DFT results

When a near-interface carbon interstitial in SiO2/4H-SiC(11-20) (defect bonded to 2 O and 1 Si at q = +2 and to 2 O and 1 Si at q = -2, located in amorphous SiO2 2.5 Å from interface 2) is calculated with HSE06 hybrid DFT (remark: one site in one model; includes a wider rearrangement of the stack; its rebonding leaves an atom further out short of a bond; this method missed its lab check; includes rebonding), the Franck–Condon level for -1 → 0 above the valence band top of 4H-SiC is 1.38 eV, the reorganisation energy released in charge state 0 after vertical charge transition from -1 is 1.43 eV and the mass-weighted displacement ΔQ between charge states 0 and -1 is 11.9 amu^½ Å.